Computed values

Crystal & Symmetry & Method & G-modulus [GPa] & Young's modulus [GPa] \\
\hline
RbPb$_2$Sn$_2$ & I4/mmm & r2SCAN+rVV10 & 6 & 18 \\
Fe2WO6 & Pbcn & r2SCAN+U & 85 & 224 \\
MgTiIn$_2$ & P4/mmm & PBEsol & 51 & 126 \\
CaPr$_2$Si$_2$ & P4/mbm & r2SCAN & 47 & 112 \\